Calculated properties

LAK with a full core hole on r2SCAN geometries run on indium gallium oxide (amorphous, 1 In per 1 Ga), O atom (neighbours Ga at 1.87 Å (which has 5 O), In at 2.13 Å (6 O), In at 2.20 Å (6 O), In at 2.31 Å (6 O)), defect-free, quenched sample 7, 1 eV broadening, energy scale calibrated to ZnO's measured peak (remark: not checked against measurements; a learned potential made the glass) finished: peak cross-section of the O K-edge absorption (1st of 3 peaks) = 1.30 Mb, peak cross-section of the O K-edge absorption (2nd of 3 peaks) = 0.61 Mb, peak cross-section of the O K-edge absorption (3rd of 3 peaks) = 0.65 Mb
r2SCAN with a full core hole run on amorphous In-Zn oxide (In:Zn = 1:2), O atom (neighbours Zn at 2.01 Å (which has 4 O), Zn at 2.04 Å (5 O), Zn at 2.09 Å (4 O), In at 2.21 Å (5 O)), defect-free, quenched sample 4, 1 eV broadening, energy scale calibrated to ZnO's measured peak (remark: not checked against measurements; a learned potential made the glass) finished: peak cross-section of the O K-edge absorption (1st of 3 peaks) = 1.03 Mb, peak cross-section of the O K-edge absorption (2nd of 3 peaks) = 1.10 Mb, peak cross-section of the O K-edge absorption (3rd of 3 peaks) = 0.39 Mb
r2SCAN with half a core hole run on gallium zinc oxide (amorphous, 1 Ga per 2 Zn), mean spectrum of 8 random O atoms, defect-free, quenched sample 4, 1 eV broadening, energy scale calibrated to ZnO's measured peak (remark: not checked against measurements; a learned potential made the glass) finished: peak cross-section of the O K-edge absorption (the only peak) = 1.04 Mb
LAK with a full core hole on r2SCAN geometries run on amorphous In-Zn oxide (In:Zn = 2:1), O atom (neighbours Zn at 1.88 Å (which has 4 O), Zn at 2.01 Å (5 O), In at 2.12 Å (6 O); 2.95 Å from the defect) at an O vacancy (charge +2; the missing O was bonded to 2 In and 1 Zn; nearest metals In at 2.1 Å, Zn at 2.4 Å, In at 3.0 Å, Zn at 3.0 Å and In at 3.2 Å), 1 eV broadening, energy scale calibrated to ZnO's measured peak (remark: not checked against measurements; a learned potential made the glass; includes a lasting rearrangement of the glass) finished: peak cross-section of the O K-edge absorption (1st of 3 peaks) = 0.94 Mb, peak cross-section of the O K-edge absorption (2nd of 3 peaks) = 0.50 Mb, peak cross-section of the O K-edge absorption (3rd of 3 peaks) = 0.48 Mb
r2SCAN with a full core hole run on gallium zinc oxide (amorphous, 1 Ga per 1 Zn), O atom (neighbours Ga at 1.83 Å (which has 4 O), Zn at 1.94 Å (4 O), Zn at 1.99 Å (4 O)), defect-free, quenched sample 7, 1 eV broadening, energy scale calibrated to ZnO's measured peak (remark: not checked against measurements; a learned potential made the glass) finished: peak cross-section of the O K-edge absorption (1st of 2 peaks) = 1.20 Mb, peak cross-section of the O K-edge absorption (2nd of 2 peaks) = 0.49 Mb
LAK with a full core hole on r2SCAN geometries run on indium zinc oxide (amorphous, 5 In per 1 Zn), O atom (of a hydroxyl; neighbours In at 2.16 Å (which has 6 O), In at 2.25 Å (5 O); H at 0.981 Å; 0.98 Å from the defect) at interstitial H (charge +1; as a hydroxyl; nearest metals In at 2.6 Å, In at 2.6 Å, In at 2.6 Å, In at 2.8 Å and In at 3.4 Å), 1 eV broadening, energy scale calibrated to ZnO's measured peak (remark: not checked against measurements; a learned potential made the glass) finished: peak cross-section of the O K-edge absorption (1st of 3 peaks) = 0.97 Mb, peak cross-section of the O K-edge absorption (2nd of 3 peaks) = 0.90 Mb, peak cross-section of the O K-edge absorption (3rd of 3 peaks) = 0.40 Mb
r2SCAN with a full core hole run on amorphous InGaZnO4 quenched at 3 K/ps, O atom (neighbours Zn at 2.06 Å (which has 4 O), In at 2.11 Å (6 O), In at 2.23 Å (6 O), In at 2.29 Å (6 O)), defect-free, quenched sample 8, 1 eV broadening, energy scale calibrated to ZnO's measured peak (remark: not checked against measurements; a learned potential made the glass) finished: peak cross-section of the O K-edge absorption (1st of 4 peaks) = 1.08 Mb, peak cross-section of the O K-edge absorption (2nd of 4 peaks) = 0.71 Mb, peak cross-section of the O K-edge absorption (3rd of 4 peaks) = 0.74 Mb, peak cross-section of the O K-edge absorption (4th of 4 peaks) = 0.37 Mb
r2SCAN with a full core hole run on gallium zinc oxide (amorphous, 2 Ga per 1 Zn), O atom (neighbours Ga at 1.85 Å (which has 4 O), Ga at 1.92 Å (4 O), Zn at 1.95 Å (3 O); 1.98 Å from the defect) at an O vacancy (charge +2; the missing O was bonded to 2 Ga and 1 Zn; nearest metals Ga at 2.3 Å, Zn at 2.3 Å, Ga at 2.4 Å, Ga at 3.1 Å and Ga at 3.4 Å), 1 eV broadening, energy scale calibrated to ZnO's measured peak (remark: not checked against measurements; a learned potential made the glass) finished: peak cross-section of the O K-edge absorption (1st of 3 peaks) = 1.30 Mb, peak cross-section of the O K-edge absorption (2nd of 3 peaks) = 0.96 Mb, peak cross-section of the O K-edge absorption (3rd of 3 peaks) = 0.56 Mb
r2SCAN with half a core hole run on a-InGaZnO (In:Ga:Zn = 2:1:3), O atom (neighbours Ga at 1.91 Å (which has 5 O), Zn at 2.07 Å (4 O), Zn at 2.08 Å (5 O), In at 2.31 Å (6 O), In at 2.43 Å (6 O)), defect-free, quenched sample 6, rearranged to a lower form, 1 eV broadening, energy scale calibrated to ZnO's measured peak (remark: not checked against measurements; a learned potential made the glass) finished: peak cross-section of the O K-edge absorption (1st of 3 peaks) = 0.82 Mb, peak cross-section of the O K-edge absorption (2nd of 3 peaks) = 0.97 Mb, peak cross-section of the O K-edge absorption (3rd of 3 peaks) = 0.87 Mb
r2SCAN with half a core hole run on amorphous In-Ga-Zn oxide (In:Ga:Zn = 3:2:1), O atom (neighbours Ga at 1.82 Å (which has 4 O), In at 2.11 Å (5 O), In at 2.12 Å (6 O); 2.75 Å from the defect) at an O vacancy (charge +2; the missing O was bonded to 1 In and 2 Ga; nearest metals In at 2.2 Å, Ga at 2.4 Å, Ga at 3.2 Å, In at 3.7 Å and Ga at 3.8 Å), 1 eV broadening, energy scale calibrated to ZnO's measured peak (remark: not checked against measurements; a learned potential made the glass) finished: peak cross-section of the O K-edge absorption (1st of 3 peaks) = 1.14 Mb, peak cross-section of the O K-edge absorption (2nd of 3 peaks) = 1.21 Mb, peak cross-section of the O K-edge absorption (3rd of 3 peaks) = 0.73 Mb
LAK with a full core hole on r2SCAN geometries run on amorphous Ga-Zn oxide (Ga:Zn = 1:5), O atom (neighbours Ga at 1.89 Å (which has 4 O), Zn at 1.96 Å (4 O), Zn at 2.08 Å (5 O), Zn at 2.23 Å (4 O)), defect-free, quenched sample 3, 1 eV broadening, energy scale calibrated to ZnO's measured peak (remark: not checked against measurements; a learned potential made the glass) finished: peak cross-section of the O K-edge absorption (1st of 2 peaks) = 1.29 Mb, peak cross-section of the O K-edge absorption (2nd of 2 peaks) = 0.42 Mb
LAK with a full core hole on r2SCAN geometries run on a-InGaZnO (In:Ga:Zn = 1:2:1), mean spectrum of 8 random O atoms, defect-free, quenched sample 6, 1 eV broadening, energy scale calibrated to ZnO's measured peak (remark: not checked against measurements; a learned potential made the glass) finished: peak cross-section of the O K-edge absorption (the only peak) = 0.99 Mb
r2SCAN with half a core hole run on indium zinc oxide (amorphous, 1 In per 1 Zn), O atom (neighbours Zn at 1.84 Å (which has 4 O), Zn at 1.90 Å (4 O), In at 2.09 Å (5 O)), defect-free, quenched sample 5, 1 eV broadening, energy scale calibrated to ZnO's measured peak (remark: not checked against measurements; a learned potential made the glass) finished: peak cross-section of the O K-edge absorption (1st of 3 peaks) = 0.83 Mb, peak cross-section of the O K-edge absorption (2nd of 3 peaks) = 0.97 Mb, peak cross-section of the O K-edge absorption (3rd of 3 peaks) = 0.69 Mb
LAK with a full core hole on r2SCAN geometries run on amorphous In-Ga-Zn oxide (In:Ga:Zn = 1:1:2), O atom (neighbours Ga at 1.94 Å (which has 4 O), Zn at 2.00 Å (4 O), Zn at 2.02 Å (3 O), Zn at 2.04 Å (4 O); 2.5 Å from the defect) at an O vacancy (charge 0; the missing O was bonded to 2 In and 2 Zn; nearest metals Zn at 1.6 Å, In at 1.9 Å, In at 2.4 Å, Zn at 2.6 Å and Ga at 3.3 Å), 1 eV broadening, energy scale calibrated to ZnO's measured peak (remark: not checked against measurements; a learned potential made the glass) finished: peak cross-section of the O K-edge absorption (1st of 2 peaks) = 1.33 Mb, peak cross-section of the O K-edge absorption (2nd of 2 peaks) = 0.43 Mb
r2SCAN with a full core hole run on a-InGaZnO (In:Ga:Zn = 1:4:1), O atom (neighbours Ga at 1.80 Å (which has 4 O), Ga at 1.86 Å (4 O), In at 2.50 Å (6 O)), defect-free, quenched sample 1, 1 eV broadening, energy scale calibrated to ZnO's measured peak (remark: not checked against measurements; a learned potential made the glass) finished: peak cross-section of the O K-edge absorption (1st of 4 peaks) = 1.07 Mb, peak cross-section of the O K-edge absorption (2nd of 4 peaks) = 1.04 Mb, peak cross-section of the O K-edge absorption (3rd of 4 peaks) = 0.46 Mb, peak cross-section of the O K-edge absorption (4th of 4 peaks) = 0.35 Mb
LAK with a full core hole on r2SCAN geometries run on a-InGaZnO (In:Ga:Zn = 1:1:4), O atom (neighbours Ga at 1.90 Å (which has 4 O), Ga at 1.93 Å (4 O), Zn at 2.04 Å (4 O), In at 2.33 Å (5 O); 3.16 Å from the defect) at an O vacancy (charge 0; the missing O was bonded to 2 In and 2 Zn; nearest metals In at 1.5 Å, Zn at 1.8 Å, Zn at 2.2 Å, Ga at 3.0 Å and In at 3.1 Å), 1 eV broadening, energy scale calibrated to ZnO's measured peak (remark: not checked against measurements; a learned potential made the glass) finished: peak cross-section of the O K-edge absorption (1st of 2 peaks) = 1.14 Mb, peak cross-section of the O K-edge absorption (2nd of 2 peaks) = 0.84 Mb
LAK with a full core hole on r2SCAN geometries run on a-InGaZnO (In:Ga:Zn = 2:3:1), O atom (neighbours Ga at 1.90 Å (which has 5 O), Ga at 1.98 Å (4 O), In at 2.11 Å (5 O), Zn at 2.20 Å (5 O); 2.47 Å from the defect) at an O vacancy (charge 0; the missing O was bonded to 2 In and 2 Ga; nearest metals Ga at 1.6 Å, In at 1.8 Å, In at 2.5 Å, Ga at 2.8 Å and Zn at 2.9 Å), 1 eV broadening, energy scale calibrated to ZnO's measured peak (remark: not checked against measurements; a learned potential made the glass) finished: peak cross-section of the O K-edge absorption (1st of 3 peaks) = 1.14 Mb, peak cross-section of the O K-edge absorption (2nd of 3 peaks) = 0.78 Mb, peak cross-section of the O K-edge absorption (3rd of 3 peaks) = 0.31 Mb
r2SCAN with half a core hole run on a-InGaZnO (In:Ga:Zn = 3:1:2), O atom (neighbours Ga at 1.89 Å (which has 5 O), In at 2.14 Å (6 O), In at 2.21 Å (6 O), In at 2.37 Å (5 O)), defect-free, quenched sample 7, 1 eV broadening, energy scale calibrated to ZnO's measured peak (remark: not checked against measurements; a learned potential made the glass) finished: peak cross-section of the O K-edge absorption (1st of 2 peaks) = 1.04 Mb, peak cross-section of the O K-edge absorption (2nd of 2 peaks) = 1.02 Mb
r2SCAN with half a core hole run on a-Ga2O3, O atom (neighbours Ga at 1.84 Å (which has 4 O), Ga at 1.88 Å (5 O), Ga at 1.95 Å (6 O)), defect-free, quenched sample 6, 1 eV broadening, energy scale calibrated to ZnO's measured peak (remark: not checked against measurements; a learned potential made the glass) finished: peak cross-section of the O K-edge absorption (1st of 2 peaks) = 0.87 Mb, peak cross-section of the O K-edge absorption (2nd of 2 peaks) = 1.18 Mb
r2SCAN with half a core hole run on a-InGaZnO (In:Ga:Zn = 1:3:6), O atom (neighbours Ga at 1.82 Å (which has 4 O), Zn at 2.00 Å (5 O), Zn at 2.01 Å (4 O), Zn at 2.41 Å (5 O)), defect-free, quenched sample 8, 1 eV broadening, energy scale calibrated to ZnO's measured peak (remark: not checked against measurements; a learned potential made the glass) finished: peak cross-section of the O K-edge absorption (1st of 4 peaks) = 0.98 Mb, peak cross-section of the O K-edge absorption (2nd of 4 peaks) = 1.13 Mb, peak cross-section of the O K-edge absorption (3rd of 4 peaks) = 0.56 Mb, peak cross-section of the O K-edge absorption (4th of 4 peaks) = 0.52 Mb
r2SCAN with half a core hole run on gallium zinc oxide (amorphous, 5 Ga per 1 Zn), O atom (neighbours Ga at 1.81 Å (which has 4 O), Ga at 1.85 Å (4 O), Zn at 1.99 Å (4 O)), defect-free, quenched sample 2, 1 eV broadening, energy scale calibrated to ZnO's measured peak (remark: not checked against measurements; a learned potential made the glass) finished: peak cross-section of the O K-edge absorption (1st of 4 peaks) = 0.90 Mb, peak cross-section of the O K-edge absorption (2nd of 4 peaks) = 1.13 Mb, peak cross-section of the O K-edge absorption (3rd of 4 peaks) = 1.07 Mb, peak cross-section of the O K-edge absorption (4th of 4 peaks) = 0.63 Mb
LAK with a full core hole on r2SCAN geometries run on indium gallium oxide (amorphous, 2 In per 1 Ga), O atom (of a hydroxyl; neighbours In at 2.10 Å (which has 6 O), In at 2.12 Å (6 O); H at 0.982 Å; 0.98 Å from the defect) at interstitial H (charge +1; as a hydroxyl; nearest metals In at 2.5 Å, In at 2.5 Å, In at 2.6 Å, In at 2.9 Å and Ga at 3.0 Å), 1 eV broadening, energy scale calibrated to ZnO's measured peak (remark: not checked against measurements; a learned potential made the glass) finished: peak cross-section of the O K-edge absorption (1st of 3 peaks) = 1.10 Mb, peak cross-section of the O K-edge absorption (2nd of 3 peaks) = 0.75 Mb, peak cross-section of the O K-edge absorption (3rd of 3 peaks) = 0.36 Mb
r2SCAN with half a core hole run on amorphous In-Ga oxide (In:Ga = 1:5), O atom (neighbours Ga at 1.84 Å (which has 4 O), Ga at 1.90 Å (5 O), Ga at 1.98 Å (6 O)), defect-free, quenched sample 1, 1 eV broadening, energy scale calibrated to ZnO's measured peak (remark: not checked against measurements; a learned potential made the glass) finished: peak cross-section of the O K-edge absorption (1st of 3 peaks) = 1.05 Mb, peak cross-section of the O K-edge absorption (2nd of 3 peaks) = 0.86 Mb, peak cross-section of the O K-edge absorption (3rd of 3 peaks) = 1.08 Mb
LAK with a full core hole on r2SCAN geometries run on indium gallium oxide (amorphous, 1 In per 2 Ga), O atom (of a hydroxyl; neighbours Ga at 1.85 Å (which has 4 O), In at 2.20 Å (6 O); H at 1.003 Å; 1.0 Å from the defect) at interstitial H (charge +1; as a hydroxyl; nearest metals Ga at 2.4 Å, Ga at 2.5 Å, In at 2.6 Å, Ga at 2.9 Å and In at 3.3 Å), 1 eV broadening, energy scale calibrated to ZnO's measured peak (remark: not checked against measurements; a learned potential made the glass; includes a lasting rearrangement of the glass) finished: peak cross-section of the O K-edge absorption (1st of 3 peaks) = 0.79 Mb, peak cross-section of the O K-edge absorption (2nd of 3 peaks) = 1.13 Mb, peak cross-section of the O K-edge absorption (3rd of 3 peaks) = 0.68 Mb